Relaxed structures from a DFT study of interstitial O at the As core of the Lomer edge dislocation in GaAs (F-43m)

They can include metastable forms and reference structures, such as a clean host or a free molecule. Learned potentials proposed many of the starting structures, and made any amorphous part.

The defect in the dipole's cell (As280Ga280O), relaxed in r2SCAN:
561
Lattice="19.9079 -20.1493 -2.0116 19.9108 20.1493 1.9971 0 0 16.0337" pbc="T T T"
Ga 19.957 -18.003 -0.006
As 22.049 -16.565 -0.008
As 18.082 -16.511 -0.007
Ga 24.432 -12.285 -0.009
Ga 20.441 -12.25 -0.008
Ga 16.548 -12.14 -0.005
Ga 12.63 -11.984 -0.005
As 26.512 -10.885 -0.01
As 18.534 -10.753 -0.006
As 22.454 -10.813 -0.009
As 10.614 -10.679 -0.005
As 14.637 -10.682 -0.006
Ga 8.635 -6.677 -0.003
Ga 12.598 -6.677 -0.005
Ga 16.498 -6.565 -0.006
Ga 20.369 -6.476 -0.008
Ga 24.38 -6.473 -0.01
Ga 28.485 -6.389 -0.011
Ga 32.595 -6.388 -0.012
As 10.616 -5.363 -0.004
As 6.729 -5.226 -0.003
As 14.504 -5.226 -0.005
As 18.356 -5.037 -0.007
As 22.322 -5.029 -0.008
As 26.369 -4.99 -0.01
As 34.7 -4.975 -0.012
As 30.546 -4.871 -0.011
Ga 9.396 -1.242 -0.004
Ga 11.828 -1.242 -0.004
Ga 5.557 -0.824 -0.002
Ga 15.658 -0.825 -0.006
Ga 23.591 -0.775 -0.009
Ga 28.123 -0.806 -0.01
Ga 1.551 -0.743 -0.001
Ga 19.646 -0.735 -0.007
Ga 37.347 -0.697 -0.014
Ga 33.264 -0.615 -0.013
Ga 28.804 2.608 1.946
As 19.558 -19.405 1.997
Ga 18.295 -15.095 1.997
Ga 22.26 -15.142 1.997
As 20.331 -13.673 1.997
As 24.348 -13.738 1.995
As 16.485 -13.512 2.003
Ga 18.531 -9.36 1.998
Ga 22.455 -9.368 1.995
Ga 26.502 -9.396 1.994
Ga 10.615 -9.336 1.999
Ga 14.626 -9.336 1.998
As 8.608 -8.019 2.001
As 12.623 -8.02 1.999
As 16.578 -7.935 1.998
As 20.472 -7.899 1.996
As 24.466 -7.931 1.995
As 28.516 -7.881 1.995
Ga 10.617 -4.031 2
Ga 6.846 -3.866 2.001
Ga 14.387 -3.866 2
Ga 18.162 -3.624 1.997
Ga 22.137 -3.602 2
Ga 26.247 -3.541 1.993
Ga 34.839 -3.518 1.991
Ga 30.567 -3.405 2.015
As 8.792 -2.515 2.001
As 12.441 -2.514 2
As 5.124 -2.216 2.002
As 16.109 -2.215 1.997
As 20.051 -2.144 1.993
As 24.075 -2.129 2.002
As 28.302 -2.108 2.045
As 37.001 -2.118 1.989
As 32.841 -2.024 1.99
Ga 8.183 1.908 2.002
Ga 13.038 1.91 2
Ga 4.057 2.097 2.004
Ga 17.156 2.102 2
Ga 21.153 2.162 2.008
Ga 35.932 2.209 1.99
Ga 32.283 2.711 2.011
As 10.611 3.107 2.001
As 6.242 3.467 2.002
As 14.976 3.47 2
As 19.067 3.596 2
As 22.969 3.728 2.032
As 26.782 3.89 1.975
As 34.305 3.95 2.001
As 30.504 4.257 1.987
Ga 8.6 7.717 2.001
Ga 12.631 7.718 2
Ga 16.704 7.869 2
Ga 20.688 7.919 2.002
Ga 24.597 8.004 1.997
Ga 28.51 8.163 1.991
As 10.617 9.242 2.001
As 14.627 9.266 2
As 18.677 9.349 2
As 22.611 9.395 1.996
As 26.504 9.467 1.994
Ga 24.647 13.583 1.995
Ga 16.769 13.683 1.999
Ga 20.778 13.673 1.997
As 18.829 15.122 1.998
As 22.79 15.11 1.996
Ga 24.986 2.328 2.076
Ga 19.951 -18.004 4.001
As 22.045 -16.566 4
As 18.075 -16.512 4.001
Ga 24.432 -12.285 4
Ga 20.441 -12.25 4.001
Ga 16.549 -12.138 4.006
Ga 12.628 -11.985 4
As 26.511 -10.885 3.999
As 18.535 -10.751 4.004
As 22.454 -10.813 4
As 10.613 -10.68 4.003
As 14.635 -10.683 4.002
Ga 8.635 -6.677 4.005
Ga 12.597 -6.678 4.004
Ga 16.497 -6.566 4.003
Ga 20.367 -6.477 4.001
Ga 24.378 -6.472 4
Ga 28.476 -6.386 4.001
Ga 32.597 -6.393 4.005
As 10.616 -5.364 4.004
As 6.73 -5.226 4.006
As 14.503 -5.227 4.004
As 18.354 -5.038 4.001
As 22.318 -5.03 4.003
As 26.36 -4.983 4.004
As 34.698 -4.974 3.996
As 30.547 -4.882 4.014
Ga 9.399 -1.24 4.004
Ga 11.833 -1.241 4.005
Ga 5.555 -0.824 4.007
Ga 15.675 -0.823 4.002
Ga 1.544 -0.744 4.008
Ga 19.688 -0.741 3.999
Ga 23.728 -0.69 3.996
Ga 37.328 -0.699 3.994
Ga 27.841 -0.624 3.989
Ga 33.24 -0.621 3.995
As 7.75 0.528 4.006
As 13.478 0.529 4.002
As 3.679 0.693 4.008
As 17.549 0.696 4
As 21.58 0.751 3.999
As 25.613 0.831 3.98
As 35.435 0.819 3.993
As 29.289 1.342 3.996
As 31.777 1.343 3.994
Ga 10.613 4.632 4.006
Ga 6.403 4.909 4.006
Ga 14.822 4.912 4.005
Ga 18.869 5.016 4.007
Ga 22.806 5.109 4.039
Ga 26.689 5.279 3.978
Ga 34.383 5.315 4.004
Ga 30.521 5.564 3.987
As 8.58 6.213 4.005
As 12.646 6.214 4.005
As 16.783 6.417 4.005
As 20.779 6.511 4.017
As 24.674 6.621 3.996
As 28.513 6.828 3.995
As 32.531 6.828 3.993
Ga 10.622 10.744 4.006
Ga 14.645 10.754 4.005
Ga 18.685 10.79 4.005
Ga 22.614 10.788 4.001
Ga 26.517 10.814 3.998
As 16.677 12.225 4.004
As 20.673 12.249 4.002
As 24.566 12.215 3.999
As 12.636 12.268 4.006
Ga 22.986 16.523 4.001
Ga 19.019 16.552 4.003
As 21.099 18.001 4
As 19.556 -19.405 6.005
Ga 18.292 -15.096 6.005
Ga 22.258 -15.143 6.004
As 20.329 -13.674 6.004
As 24.346 -13.739 6.003
As 16.477 -13.519 6.006
Ga 18.532 -9.358 6.007
Ga 22.454 -9.368 6.004
Ga 26.5 -9.396 6.003
Ga 10.614 -9.338 6.009
Ga 14.624 -9.337 6.007
As 8.609 -8.019 6.01
As 12.622 -8.021 6.008
As 16.576 -7.936 6.007
As 20.472 -7.898 6.006
As 24.464 -7.931 6.004
As 28.513 -7.88 6.005
Ga 10.616 -4.031 6.009
Ga 6.847 -3.865 6.01
Ga 14.386 -3.866 6.008
Ga 18.16 -3.625 6.005
Ga 22.13 -3.593 6.004
Ga 26.219 -3.519 6.002
Ga 34.833 -3.519 6
Ga 30.532 -3.364 6.001
As 8.792 -2.513 6.008
As 12.44 -2.514 6.009
As 5.123 -2.216 6.011
As 16.109 -2.215 6.006
As 20.047 -2.146 6.004
As 24.058 -2.115 6
As 36.995 -2.118 5.998
As 28.22 -2.025 6.001
As 32.831 -2.023 6
Ga 8.182 1.908 6.01
Ga 13.047 1.909 6.007
Ga 4.054 2.096 6.012
Ga 17.176 2.099 6.005
Ga 21.189 2.151 6.005
Ga 25.127 2.204 5.998
Ga 35.925 2.206 5.999
Ga 28.791 2.677 6.002
Ga 32.26 2.679 6
As 10.614 3.105 6.009
As 6.24 3.466 6.01
As 14.989 3.467 6.007
As 19.093 3.587 6.006
As 23.062 3.645 6.005
As 26.769 3.928 6
As 34.283 3.932 6.001
As 30.525 4.274 6
Ga 8.6 7.717 6.01
Ga 12.632 7.718 6.01
Ga 16.706 7.869 6.01
Ga 20.687 7.922 6.019
Ga 24.604 8.003 5.999
Ga 28.509 8.163 6
As 10.617 9.241 6.01
As 14.628 9.265 6.009
As 18.677 9.351 6.013
As 22.614 9.392 6.004
As 26.506 9.47 6.003
Ga 24.647 13.584 6.003
Ga 16.767 13.686 6.007
Ga 20.779 13.673 6.007
As 18.829 15.121 6.006
As 22.79 15.111 6.005
Ga 19.951 -18.004 8.01
As 22.045 -16.566 8.008
As 18.075 -16.512 8.009
Ga 20.44 -12.25 8.009
Ga 24.431 -12.285 8.007
Ga 16.548 -12.139 8.007
Ga 12.628 -11.985 8.015
As 26.511 -10.886 8.006
As 18.534 -10.752 8.009
As 22.453 -10.813 8.007
As 10.613 -10.68 8.014
As 14.635 -10.683 8.012
Ga 8.635 -6.677 8.014
Ga 12.597 -6.678 8.012
Ga 16.497 -6.566 8.011
Ga 20.368 -6.474 8.009
Ga 24.377 -6.468 8.007
Ga 28.469 -6.378 8.006
Ga 32.586 -6.38 8.005
As 10.616 -5.363 8.013
As 6.729 -5.226 8.014
As 14.503 -5.227 8.012
As 18.354 -5.038 8.009
As 22.318 -5.025 8.008
As 26.356 -4.975 8.007
As 34.694 -4.973 8.005
As 30.527 -4.856 8.006
Ga 9.399 -1.239 8.013
Ga 11.833 -1.24 8.013
Ga 5.554 -0.824 8.015
Ga 15.677 -0.823 8.01
Ga 1.542 -0.744 8.016
Ga 19.691 -0.74 8.009
Ga 23.727 -0.698 8.008
Ga 37.325 -0.699 8.003
Ga 27.816 -0.622 8.006
Ga 33.235 -0.621 8.005
As 7.75 0.528 8.014
As 13.48 0.528 8.011
As 3.678 0.693 8.016
As 17.552 0.695 8.009
As 21.585 0.747 8.009
As 25.618 0.82 8.008
As 35.431 0.817 8.003
As 29.283 1.34 8.006
As 31.771 1.343 8.005
Ga 10.615 4.631 8.013
Ga 6.402 4.908 8.014
Ga 14.829 4.909 8.011
Ga 18.881 5.011 8.01
Ga 22.847 5.057 8.009
Ga 26.678 5.302 8.007
Ga 34.373 5.304 8.004
Ga 30.526 5.572 8.006
As 8.581 6.212 8.013
As 12.65 6.212 8.012
As 16.792 6.412 8.011
As 20.808 6.483 8.009
As 24.665 6.63 8.007
As 28.515 6.831 8.006
As 32.535 6.833 8.005
Ga 10.619 10.744 8.014
Ga 14.645 10.753 8.015
Ga 18.68 10.798 8.011
Ga 22.618 10.786 8.008
Ga 26.518 10.815 8.007
As 16.673 12.229 8.012
As 20.676 12.248 8.01
As 24.567 12.216 8.008
As 12.636 12.265 8.018
Ga 22.984 16.523 8.009
Ga 19.015 16.553 8.01
As 21.096 18 8.009
As 19.558 -19.405 10.014
Ga 18.295 -15.095 10.013
Ga 22.26 -15.142 10.012
As 20.331 -13.673 10.013
As 24.347 -13.738 10.011
As 16.485 -13.512 10.011
Ga 18.531 -9.36 10.013
Ga 22.454 -9.368 10.011
Ga 26.5 -9.396 10.01
Ga 10.615 -9.337 10.018
Ga 14.626 -9.336 10.015
As 8.608 -8.019 10.018
As 12.623 -8.02 10.016
As 16.578 -7.935 10.015
As 20.471 -7.9 10.012
As 24.464 -7.931 10.01
As 28.513 -7.88 10.007
Ga 10.616 -4.031 10.017
Ga 6.847 -3.865 10.018
Ga 14.386 -3.866 10.016
Ga 18.16 -3.625 10.014
Ga 22.13 -3.593 10.013
Ga 26.219 -3.519 10.011
Ga 34.833 -3.519 10.01
Ga 30.532 -3.365 10.01
As 8.792 -2.513 10.017
As 12.44 -2.514 10.017
As 5.122 -2.216 10.02
As 16.109 -2.215 10.015
As 20.047 -2.146 10.014
As 24.058 -2.114 10.016
As 36.995 -2.118 10.008
As 28.22 -2.025 10.011
As 32.831 -2.023 10.01
Ga 8.182 1.908 10.018
Ga 13.047 1.909 10.015
Ga 4.054 2.096 10.02
Ga 17.176 2.099 10.013
Ga 21.189 2.151 10.012
Ga 25.127 2.204 10.019
Ga 35.925 2.206 10.007
Ga 28.791 2.677 10.01
Ga 32.26 2.679 10.01
As 10.614 3.105 10.017
As 6.24 3.466 10.018
As 14.989 3.467 10.015
As 19.093 3.587 10.013
As 23.062 3.645 10.013
As 26.769 3.928 10.013
As 34.283 3.932 10.008
As 30.525 4.274 10.012
Ga 8.599 7.716 10.017
Ga 12.632 7.716 10.015
Ga 16.708 7.867 10.013
Ga 20.687 7.921 10
Ga 24.604 8.002 10.016
Ga 28.509 8.163 10.013
As 10.616 9.24 10.017
As 14.63 9.261 10.015
As 18.677 9.35 10.009
As 22.614 9.392 10.013
As 26.506 9.469 10.011
Ga 24.647 13.584 10.012
Ga 16.764 13.685 10.016
Ga 20.777 13.673 10.013
As 18.826 15.122 10.014
As 22.789 15.111 10.013
Ga 19.957 -18.003 12.017
As 22.049 -16.565 12.016
As 18.082 -16.511 12.017
Ga 24.432 -12.285 12.016
Ga 20.441 -12.25 12.017
Ga 16.548 -12.14 12.018
Ga 12.63 -11.984 12.021
As 26.511 -10.885 12.014
As 18.534 -10.752 12.018
As 22.454 -10.813 12.016
As 10.614 -10.679 12.022
As 14.637 -10.682 12.019
Ga 8.634 -6.677 12.022
Ga 12.598 -6.678 12.02
Ga 16.498 -6.566 12.019
Ga 20.366 -6.478 12.016
Ga 24.378 -6.472 12.014
Ga 28.476 -6.386 12.011
Ga 32.597 -6.393 12.005
As 10.616 -5.364 12.021
As 6.729 -5.226 12.022
As 14.503 -5.227 12.02
As 18.355 -5.037 12.018
As 22.317 -5.031 12.013
As 26.36 -4.984 12.009
As 34.699 -4.976 12.012
As 30.547 -4.882 11.998
Ga 9.399 -1.24 12.021
Ga 11.833 -1.24 12.021
Ga 5.555 -0.824 12.024
Ga 15.675 -0.823 12.019
Ga 1.544 -0.744 12.025
Ga 19.688 -0.741 12.02
Ga 23.728 -0.69 12.02
Ga 37.328 -0.699 12.012
Ga 27.841 -0.624 12.023
Ga 33.24 -0.621 12.014
As 7.75 0.527 12.023
As 13.479 0.529 12.02
As 3.679 0.693 12.025
As 17.549 0.696 12.018
As 21.58 0.751 12.018
As 25.613 0.831 12.036
As 35.435 0.818 12.012
As 29.29 1.342 12.016
As 31.777 1.343 12.016
Ga 10.613 4.632 12.02
Ga 6.402 4.909 12.023
Ga 14.823 4.911 12.017
Ga 18.87 5.016 12.013
Ga 22.806 5.108 11.979
Ga 26.69 5.279 12.035
Ga 34.383 5.315 12.005
Ga 30.521 5.564 12.024
As 8.58 6.212 12.021
As 12.646 6.213 12.02
As 16.784 6.416 12.018
As 20.779 6.511 12.002
As 24.674 6.62 12.019
As 28.513 6.828 12.019
As 32.531 6.828 12.016
Ga 10.619 10.744 12.019
Ga 14.645 10.752 12.016
Ga 18.684 10.79 12.016
Ga 22.613 10.788 12.015
Ga 26.517 10.813 12.017
As 16.676 12.224 12.018
As 20.673 12.249 12.017
As 24.566 12.214 12.016
As 12.636 12.265 12.015
Ga 22.984 16.523 12.017
Ga 19.015 16.553 12.019
As 21.096 18 12.018
Ga 24.987 2.328 13.94
As 19.57 -19.403 14.022
Ga 18.295 -15.095 14.022
Ga 22.26 -15.142 14.021
As 20.332 -13.672 14.021
As 24.348 -13.737 14.02
As 16.483 -13.515 14.023
Ga 18.532 -9.36 14.023
Ga 22.455 -9.368 14.02
Ga 26.502 -9.396 14.019
Ga 10.615 -9.336 14.025
Ga 14.626 -9.336 14.024
As 8.607 -8.02 14.026
As 12.624 -8.019 14.024
As 16.578 -7.935 14.024
As 20.472 -7.899 14.022
As 24.466 -7.931 14.019
As 28.516 -7.881 14.017
Ga 10.617 -4.031 14.025
Ga 6.846 -3.866 14.026
Ga 14.387 -3.866 14.024
Ga 18.163 -3.624 14.022
Ga 22.137 -3.602 14.017
Ga 26.246 -3.541 14.02
Ga 34.84 -3.52 14.017
Ga 30.567 -3.405 13.996
As 8.792 -2.515 14.024
As 12.441 -2.514 14.025
As 5.123 -2.216 14.028
As 16.109 -2.214 14.024
As 20.051 -2.143 14.026
As 24.074 -2.128 14.014
As 28.302 -2.107 13.968
As 37.001 -2.118 14.017
As 32.842 -2.025 14.018
Ga 8.182 1.908 14.027
Ga 13.038 1.909 14.023
Ga 4.057 2.097 14.028
Ga 17.156 2.102 14.019
Ga 21.154 2.162 14.009
Ga 35.933 2.208 14.015
Ga 32.284 2.71 14
As 10.611 3.107 14.025
As 6.242 3.467 14.027
As 14.977 3.47 14.023
As 19.067 3.595 14.02
As 22.97 3.728 13.985
As 26.783 3.89 14.039
As 34.305 3.949 14.008
As 30.505 4.257 14.025
Ga 8.6 7.717 14.025
Ga 12.631 7.718 14.024
Ga 16.704 7.869 14.022
Ga 20.688 7.919 14.017
Ga 24.597 8.004 14.018
Ga 28.51 8.163 14.022
As 10.616 9.241 14.024
As 14.627 9.266 14.023
As 18.677 9.348 14.021
As 22.61 9.395 14.02
As 26.504 9.467 14.02
Ga 24.647 13.583 14.02
Ga 16.768 13.683 14.023
Ga 20.778 13.672 14.022
As 18.828 15.121 14.022
As 22.79 15.11 14.021
Ga 28.805 2.609 14.066
As 7.752 0.528 16.031
As 13.468 0.531 16.028
O 26.783 0.459 16.029
As 3.684 0.694 16.033
As 17.522 0.701 16.026
As 21.523 0.768 16.026
As 35.459 0.816 16.02
As 25.124 1.052 16.025
As 29.448 1.255 16.023
As 31.882 1.389 16.022
Ga 10.613 4.632 16.03
Ga 6.403 4.909 16.031
Ga 14.82 4.912 16.028
Ga 18.866 5.017 16.027
Ga 22.813 5.101 16.025
Ga 26.675 5.29 16.024
Ga 34.379 5.311 16.021
Ga 30.526 5.565 16.023
As 8.58 6.213 16.03
As 12.645 6.215 16.029
As 16.781 6.418 16.028
As 20.781 6.505 16.026
As 24.666 6.628 16.024
As 28.513 6.824 16.023
As 32.533 6.831 16.022
Ga 10.621 10.743 16.028
Ga 14.644 10.753 16.028
Ga 18.684 10.79 16.027
Ga 22.613 10.788 16.025
Ga 26.516 10.813 16.024
As 16.676 12.224 16.028
As 20.673 12.249 16.026
As 24.565 12.215 16.024
As 12.636 12.268 16.027
Ga 22.986 16.522 16.026
Ga 19.019 16.552 16.026
As 21.099 18 16.026
